First-principles data

| Formula | Space group | System | Method | Remark | Result | observed |
|---|---|---|---|---|---|---|
| (001) tetragonal rutile tin(IV) oxide surface | - | 8.0 Å slab | HSE06@PBE | - | CBM depth below vacuum 5.68 eV | SnO2 (rutile, P42/mnm): electron affinity = 4.5 eV (approximate, from conduction band minimum versus vacuum) |
| zinc-blende InP | F-43m | (110) surface, 12.6 Å film | RPBE+D3(BJ) | doubtful: it includes the strain energy of another functional's geometry | surface formation energy 0.99 J m⁻² | surface energy = 0.86 J/m² ((110) face, fracture surface energy) |